Calculated properties

Al at the (11-23)[1-100] symmetric tilt grain boundary of hcp Ru, one solute atom per 0.83 nm² by r2SCAN (remark: not checked against measurements; the host has moments that may be an artifact) → surface binding energy of the solute relative to a substitutional site in bulk Ru, negative for binding, at the most stable site on either fracture surface -1.41 eV